Computed values

CaLa2Te4 (space group I-42d, #122) | the Wannier-Mott model (on r2SCAN's masses and permittivity) (remark: by the Wannier-Mott model) | calculated excitonic binding energy entering the optical bandgap 0.03 eV
Ba2GaSbO6 (space group Fm-3m) | the Wannier-Mott model (on r2SCAN's masses and permittivity) (remark: by the Wannier-Mott model) | calculated excitonic binding energy entering the optical bandgap 0.10 eV